First-principles data

We ran SOGGA on the (10-10) surface of CuS2 [R-3m] (8.4 Å film) (remark: doubtful: the cells may differ in a second way, such as a distortion that only some of them made, so their differences needn't come from the stated change) and found that its density of states within about 0.2 eV of the Fermi level is 0.358 states/eV per atom.
We ran LDA on the (10-10) surface of Nb2Co3Ge [P63/mmc, #194] (12.6 Å film) and found that its density of states within about 0.2 eV of the Fermi level is 1.200 states/eV per atom.
When the (110) surface of V8Co [I4/mmm, #139] (18.5 Å film) is calculated with r2SCAN, the density of states within about 0.2 eV of the Fermi level is 1.100 states/eV per atom.
When the (100) surface of Ti2W2CN [I-4m2, #119] (8.4 Å film) is calculated with optPBE-vdW, the density of states within about 0.2 eV of the Fermi level is 0.785 states/eV per atom.